Computed values

Compound  Space group  Case  Method  Remark  Result
gas-phase reaction SiH3(NSi2H6) → SiH2 + disilazane  -  NSi2H6: disilylamido  CCSD(T)//PBE0-D3(BJ)  not checked against measurements  enthalpy of reaction at 298 K 283.8 kJ/mol
α-cristobalite SiO2(101) with 4.9 single silanols per nm²  -  loss peak (mostly the O-H stretch of OH bonded to Hf; the higher in wavenumber of 2 such) in the infrared difference spectrum (after less before, reacting groups only, field normal to the surface, 20 cm-1 line width) of the step Hf-O-H* + SiH3(NiPr2) → Hf-O-SiH3* + HNiPr2 (earlier: HfCl4 binds at O-H and loses Cl as HCl, then H2O replaces the grafted group's Cl with OH, releasing HCl (three times)), 1.6 nm² cell  r2SCAN+rVV10  such values missed their lab check in r2SCAN+rVV10; the product may have lower forms  harmonic vibrational wavenumber ν̃ 3928 cm⁻¹
Ta in place of Li at the 180° domain wall on (11-20) in R3c LiNbO3  -  the Y wall, charge +4, defect at (0.25, 0.25, 0.25) of the non-polar parent's rhombohedral cell, one defect per 82 Å² of wall  PBEsol on r2SCAN+rVV10 geometries  not checked against measurements; a well on the path isn't counted; uncorrected for its images' field, which can attract the wall  domain-wall step barrier through the defect, easier direction 1.227 eV; migration barrier for the domain-wall step through the defect, harder direction 1.236 eV; ΔE_barrier for the DW to pass the defect, overall, easier direction 1.288 eV; overall energy barrier for the domain wall to pass the defect, harder direction 1.349 eV
HfO2(-111) (monoclinic, hydroxylated, 2.3 terminal OH nm⁻² + 2.3 bridging OH nm⁻²)  -  C atom (in C8H8O2Ru; bonded to O and Ru; one of 2 alike) of the adsorbed product of the step Ru(chd)(CO)3 → Ru(chd)(CO)2* + CO (chd = 1,3-cyclohexadiene), surface coverage 0.76 nm⁻²  PBEsol ΔSCF on r2SCAN+rVV10 geometries  not checked against measurements; the product may have lower forms  core-level C 1s binding-energy shift (relative to C bonded to O and Ru in gaseous Ru(chd)(CO)3) -1.23 eV
CuAu-I ordered InGaAs2  P-4m2  Hf migration by the interstitial mechanism, an ordered alloy, path: the lowest for long-range travel within one plane, charge +2  DFT (r2SCAN)  a rival form or path lies close; not checked against measurements  Em(ΔV/V0 = -1.5%, hydrostatic strain) 1.082 eV; Em(ΔV/V0 = +1.5%, hydrostatic strain) 1.174 eV; activation energy for migration under -2% biaxial strain in the (001) plane 1.000 eV; activation energy for migration under +2% biaxial strain in the (001) plane 1.207 eV; Em under uniaxial stress along [100] (tetragonal axes) at -1% strain, most favourable orientation 1.101 eV; Em under uniaxial stress along [100] (tetragonal axes) at +1% strain, most favourable orientation 1.145 eV
reaction COOH* → CO* + OH* on Mo/Si-terminated tetragonal MoSi2(110)  -  -  RPBE//rev-vdW-DF2  -  activation barrier relative to the adsorbed reactant 0.53 eV
wurtzite zinc monoxide  -  phosphorus atom occupying an oxygen lattice site, in the q = -1 charge state  DFT (r2SCAN)  such values missed their lab check, which had only other elements  ΔEB(Zn 2p) relative to the perfect crystal (initial state, mean of 4 atoms 2.2 Å from the defect centre) -0.04 eV; initial-state Zn 2p core-level binding energy shift relative to the pristine crystal for an atom 3.1 Å from the defect center -0.35 eV
clean W(110)  -  reaction HfCpCl3 → Hf(C5H5)Cl2* + Cl* (HfCpCl3 = trichloro(cyclopentadienyl)hafnium) at a full inhibitor layer of acetic acid (bound by AcOH → C2H3O2* + ½ H2; 7.4 per nm²), less one molecule per cell,, 10 Pa gas pressure, 1.48 nm² cell  transition-state theory on r2SCAN+rVV10  not checked against measurements; its electronic state is in doubt; the inhibitors move aside, over an unknown barrier; with estimated vibrations  lg(A/s⁻¹) for the forward reaction of the adsorbed reactant, T = 250 °C 12.2; log10 of the surface reaction rate constant relative to the adsorbed state, k in s⁻¹, T = 250 °C -10.3